Crystal; Symmetry; Theory; Result
Mn4VW; F-43m; r²SCAN; "n(V 3d) per atom summed over filled states 3.9; V 3d-band center vs. E_F (occupied states) -1.66 eV; n(W 5d) per atom summed over filled states 5.1; W 5d-band center vs. E_F (occupied states) -2.50 eV; n(Mn 3d) per atom summed over filled states 5.8; Mn 3d-band center vs. E_F (occupied states) -2.64 eV"
CrF5K2; C2/c; r²SCAN+U; volume 15.3 A^3/atom
Ga5Sn; Immm; r²SCAN; "⟨q_Bader⟩(Ga) -0.03 e; ⟨q_Bader⟩(Sn) 0.14 e"
Ti2Mn3Si4; Cmce; r²SCAN+SOC; "orbital moment μ_L of Ti for spins parallel to the a axis -0.002 Bohr magnetons; orbital moment μ_L of Ti for spins parallel to the c axis -0.001 Bohr magnetons"
CoTe2Y6; Amm2; r²SCAN+rVV10; maximum ρλ over the transport axes 99.6 ×10⁻¹⁶ Ω m²
Zr2V3Ru; P63/mmc; r²SCAN; "⟨q_Bader⟩(Zr) 1.20 e; ⟨q_Bader⟩(V) -0.06 e; ⟨q_Bader⟩(Ru) -2.23 e"
Pd7Pt; Fm-3m; r²SCAN+SOC; orbital moment μ_L of Pt for spins parallel to the a axis 0.200 Bohr magnetons
Ag2Cr3S8Ta; P2221; r²SCAN; computed E_g (with SOC) 0.00 eV